Computed values

[r2SCAN] La3AgAu (Cmcm): Ag-site V_zz = -2.76 ×10²¹ V/m², Ag quadrupolar asymmetry parameter η_Q = 0.05